Q: What does r2SCAN+rVV10//rev-vdW-DF2 give for the reaction CH2CHC(CCH)CHC* → CHCHC(CCH)CHC* + H* on Ru(10-15) (remark: not checked against measurements)?
A: The reaction energy at infinite separation of the adsorbed species is -0.07 eV.

Q: What does r2SCAN+rVV10//rev-vdW-DF2 give for the elementary step CCHCH2CCCH2CH2CHO* + O* → CCHCH2CCCH2CH2CO* + OH* on Ir(211) (remark: not checked against measurements)?
A: The reaction energy at infinite separation of the adsorbed species is -0.31 eV.

Q: What does rev-vdW-DF2 give for cleavage of hydrogen from surface-bound CHCHCHCHC, with CCHCHCHC and H both staying adsorbed, on θ-CuAl2(001) terminated by aluminum (remark: not checked against measurements)?
A: The reaction energy at infinite separation of the adsorbed species is 0.18 eV.

Q: What does HSE06-D3(BJ)//r2SCAN+rVV10 with a ωB97M-V cluster correction give for the etch step (*Si)GeH3 + *Si-H → *Si + *Si + GeH4(g) (GeH4 leaving, with a neighbour's H; once the site has reacted with 2 H2) on H-terminated Si0.5Ge0.5(100)-(2×1) with one H per dimer atom (at the Ge that starts bonded to H at 1.53, H at 1.53, H at 1.54 and Si at 2.39 Å, whose 2.39 Å bond breaks, 1.22 nm² cell) (remark: not checked against measurements; may include the relief of strain in an etched pit; one random arrangement of the alloy)?
A: The reaction energy (to the adsorbed products, before desorption) is 1.94 eV.

Task: estimate the r2SCAN+rVV10//rev-vdW-DF2 result for the reaction SiH2Cl2* → SiHCl2* + H* on Co/Si-terminated CoSi(100) precovered with 8.5 Cl per nm² (1.17 nm² cell) (remark: not checked against measurements; the surface itself rearranges; it may split as it lands; the energy of spin polarization is rev-vdW-DF2's; the layer rearranges into a higher form than its reference, and a lower one may exist; the products may have a lower form, or attract; the slab's lower magnetic state isn't used).
Answer: reaction energy at infinite separation of the adsorbed species 1.06 eV

Q: What does optB88-vdW//rev-vdW-DF2 give for cyclo[C(CCH3)CHCHCHCH]* → cyclo[C(CCH3)CCHCHCH]* + H* on the Si-terminated (111) surface of CoSi2 (remark: not checked against measurements)?
A: The reaction energy at infinite separation of the adsorbed species is -0.07 eV.

Q: What does rev-vdW-DF2 give for the reaction Rh(CH2CHCHCH2)(Cp)* → Rh(Cp)* + CH2CHCHCH2* on Rh(211) (remark: this method puts whole depositions too far uphill)?
A: The reaction energy at infinite separation of the adsorbed species is -1.41 eV.

Q: What does PBE0-D3(BJ) on r2SCAN+rVV10 geometries give for the reaction Si-O + HF → Si-F + H-O of one molecule with one Si-O bond in amorphous SiO2 network (at one 1.62 Å bond picked as typical, with the attacked Si bonded to 4 O, and the leaving O to 2 Si at an angle of 128° to the bond) (remark: the same calculation in r2SCAN+rVV10 missed its lab check on reaction energies; a learned potential made the glass)?
A: The ΔE_rxn (vs. free molecule + empty glass, negative = favourable) is 0.40 eV.

Task: estimate the r2SCAN+rVV10//rev-vdW-DF2 result for *MoO(OH)Cl2 + *H → *MoOCl2 + *H2O over Mo/N-terminated β-phase Mo2N(001) (remark: this method puts whole depositions too far uphill).
Answer: reaction energy at infinite separation of the adsorbed species 1.59 eV

Q: What does RPBE//r2SCAN+rVV10 give for the etch step (*Si)2(*SiH)CH + F2(g) → (*Si)2CHF + *SiHF (F2 breaking the C-Si dimer bond; C in place of the reacting Si atom) on Si(100)-(2×1), with one H on each dimer atom (1.18 nm² cell) (remark: not checked against measurements)?
A: The E(product) − E(separated reactants) at the best site found is -5.65 eV.

Q: What does optB88-vdW//rev-vdW-DF2 give for the reaction MoOCl4* + Si* → MoOCl3* + SiCl* on Mo/Si-terminated tetragonal MoSi2(110) (remark: this method puts whole depositions too far uphill)?
A: The reaction energy at infinite separation of the adsorbed species is -0.31 eV.

Task: estimate the rev-vdW-DF2//r2SCAN+rVV10 result for the reaction Mo(cht)(CO)3 → Mo(cht)(CO)2* + CO* (Mo(cht)(CO)3 = tricarbonyl(cycloheptatriene)molybdenum) on clean Pt(111) surface (1.07 nm² cell) (remark: not checked against measurements; its electronic state is in doubt).
Answer: ΔE_rxn (separated reactants → adsorbed products, surface annealed) -3.47 eV

Q: What does HSE06-D3(BJ)//r2SCAN+rVV10 give for the reaction [C2H5S]* + HfCp(NMe2)3 → NMe2* + [C2H5S]Hf(C5H5)(NMe2)2 (HfCp(NMe2)3 = (cyclopentadienyl)tris(dimethylamido)hafnium) at a full inhibitor layer of ethanethiol (bound by EtSH + OH* → C2H5S* + H2O; 3.3 per nm²), less one molecule per cell, on amorphous HfO2 with 6.7×10¹⁴ OH/cm² (1.19 nm² cell) (remark: not checked against measurements; one patch of a glass that a learned potential made)?
A: The reaction energy from the separated reactants to the adsorbed products is -1.10 eV.

Q: What does RPBE//rev-vdW-DF2 give for the elementary step OBO* + * → BO* + O* on Mo(110) (remark: not checked against measurements)?
A: The reaction energy at infinite separation of the adsorbed species is -0.54 eV.

Task: estimate the optB88-vdW//rev-vdW-DF2 result for the elementary step Zn(C2H5)2F* + * → Zn(C2H5)F* + C2H5* on W(110) (remark: this method puts whole depositions too far uphill; an adsorbate has partly split).
Answer: reaction energy at infinite separation of the adsorbed species -0.74 eV

Q: What does optB88-vdW//rev-vdW-DF2 give for the step in which adsorbed RhCl(CO)2 and adsorbed AlI2 react to give adsorbed Rh(CO)2 and adsorbed AlClI2 on Al/Rh-terminated RhAl(110) (remark: this method puts whole depositions too far uphill; a pose with a barely broken bond is lower)?
A: The reaction energy at infinite separation of the adsorbed species is -0.81 eV.

Task: estimate the r2SCAN+rVV10 result for the reaction O-H* + RuO4 → O-RuO3(OH)* on hydroxylated wurtzite ZnO(0001) (5.6 bridging OH/nm²) (1.08 nm² cell) (remark: not checked against measurements; other bonds change too; the polar slab has an unscreened field).
Answer: ΔE_rxn (separated reactants → adsorbed products, surface annealed) -1.16 eV

Task: estimate the rev-vdW-DF2 on r2SCAN+rVV10 geometries result for the reaction Si-N + HF → Si-F + H-N of one molecule with one Si-N bond in hydrogenated amorphous silicon carbonitride (SiCN:H) with 39% H (modelled as Si36N22C28H54) (at one 1.76 Å bond picked for a low transition state, with the attacked Si bonded to 1 H, 1 N and 2 C, and the leaving N to 3 Si at angles of 106° and 117° to the bond) (remark: the same calculation in r2SCAN+rVV10 missed its lab check on reaction energies; the glass is a bond-switching model).
Answer: ΔE_rxn (vs. free molecule + empty glass, negative = favourable) -1.10 eV

Task: estimate the rev-vdW-DF2 result for CH2CH_ad → C2H2_ad + H_ad on PtSi (011) (Si-terminated, axes b < a < c) (remark: not checked against measurements).
Answer: reaction energy at infinite separation of the adsorbed species -0.04 eV

Q: What does rev-vdW-DF2 give for hfac ligand transfer from BHOC(CF3)(CHC(CF3)(O))* to the Cu(111) surface to give BH* (hfac: hexafluoroacetylacetonate) (remark: not checked against measurements)?
A: The reaction energy at infinite separation of the adsorbed species is 0.84 eV.

Q: What does HSE06-D3(BJ)//r2SCAN+rVV10 give for the etch step *Al + *OH + HCl(g) → *Al-Cl + H2O(g) (HCl turning OH into H2O) on (10-10)-oriented AlN with one Al–OH bond per surface Al and one N–H bond per surface N (0.93 nm² cell) (remark: not checked against measurements; the surface is metastable, as it has a lower form)?
A: The overall reaction energy (isolated reactants to isolated products) is -0.29 eV, the energy change on forming the adsorbed products from the separated reactants is -0.79 eV and the desorption energy of the gas-phase product is 0.50 eV.

Task: estimate the optB88-vdW//rev-vdW-DF2 result for the reaction CH3NCH* → CH3NC* + H* on Si-terminated MnP-type RhSi(011) (axes b < a < c) (remark: not checked against measurements).
Answer: reaction energy at infinite separation of the adsorbed species 0.57 eV

Task: estimate the r2SCAN+rVV10 result for the reaction SiH2* → Si* + H2(g) (elimination from an adsorbed fragment; the group's H leaves with one of its own H atoms) bridging the two atoms of one dimer (Ge and Ge) on otherwise H-covered Ge(001) with a (2×1) reconstruction (2.56 nm² cell) (remark: not checked against measurements).
Answer: ΔE_rxn (separated products) 1.50 eV, surface reaction energy excluding product desorption 1.47 eV and E_des of the gaseous product 0.03 eV

Task: estimate the optB88-vdW//rev-vdW-DF2 result for δ-Ni2Si(100) (axes b < a < c), Ni-terminated: cyclo[C(CH2CH3)(SiI2)CHCHCHCH]* → cyclo[C(CH2CH3)(SiI)CHCHCHCH]* + I* (remark: not checked against measurements).
Answer: reaction energy at infinite separation of the adsorbed species -0.45 eV

Task: estimate the r2SCAN+rVV10 result for the reaction NH2* → NH* + H* (decomposition of an adsorbed fragment; the group's H moves to a surface Si atom that is two bonds from its site) at two neighbouring atoms of a step's edge (Si-NH2 and bare Si) on stepped 4H-SiC(000-1) surface with bilayer steps, H-terminated except at the reaction site (2.62 nm² cell) (remark: not checked against measurements).
Answer: reaction energy 0.94 eV

Q: What does r2SCAN+rVV10//rev-vdW-DF2 give for the reaction Ti(CH3)2* + H* → Ti(CH3)* + CH4* on Al-terminated Al3Ti(110) (remark: this method puts whole depositions too far uphill)?
A: The reaction energy at infinite separation of the adsorbed species is 0.10 eV.

Task: estimate the optB88-vdW//r2SCAN+rVV10 result for the reaction [C2F3O2]* + Ru(tmm)(CO)3 → [C2F3O2]Ru(tmm)(CO)2* + CO (Ru(tmm)(CO)3 = tricarbonyl(trimethylenemethane)ruthenium) at a full inhibitor layer of CF3COOH (bound by CF3COOH + NH2* → C2O2F3* + NH3; 3.4 per nm²), less one molecule per cell, on a-Si3N4 with 4.3 NH2/nm² and 4.3 NH/nm² (1.16 nm² cell) (remark: not checked against measurements; its edge-sharing tetrahedra may be unusually reactive; one patch of a glass that a learned potential made; the slab has a lower form).
Answer: reaction energy from the separated reactants to the adsorbed products 0.74 eV

Task: estimate the r2SCAN+rVV10//rev-vdW-DF2 result for the reaction CH2CCCHCHCHCC* → CH2CCCHCHCH* + C2* on Al/Ir-terminated IrAl(110) (remark: not checked against measurements).
Answer: reaction energy at infinite separation of the adsorbed species 0.10 eV

Task: estimate the r2SCAN+rVV10 result for the reaction O-H* + Mo(cht)(CO)3 → O-Mo(CO)3(cht·H)* (Mo(cht)(CO)3 = tricarbonyl(cycloheptatriene)molybdenum) on TiN(111) + 1 ML O (next-layer N sites) + 1/3 ML H (on O) (0.93 nm² cell) (remark: not checked against measurements; a structure isn't fully relaxed).
Answer: ΔE_rxn (separated reactants → adsorbed products, surface annealed) -0.56 eV

Task: estimate the r2SCAN+rVV10 result for the reaction Si-OH + HCl → Si-Cl + H2O of one molecule with one Si-OH bond in a-SiO2 with OH:Si = 1:6 (Si36O75H6 cell) (lowest found in a search over such bonds) (remark: this method missed its lab check on reaction energies; the glass is a bond-switching model).
Answer: reaction energy ΔE (from the isolated molecule and bare glass, byproduct released as gas, negative if favorable) 0.14 eV

Q: What does RPBE//rev-vdW-DF2 give for the elementary step CHCHCHCHCHC* + * → CHCHCCHCHC* + H* on Co(0001) (remark: not checked against measurements)?
A: The reaction energy at infinite separation of the adsorbed species is 0.15 eV.

Q: What does optB88-vdW//rev-vdW-DF2 give for the reaction MoBr* + H* → Mo* + HBr* on Si-terminated Mo5Si3(110) (remark: this method puts whole depositions too far uphill)?
A: The reaction energy at infinite separation of the adsorbed species is 2.51 eV.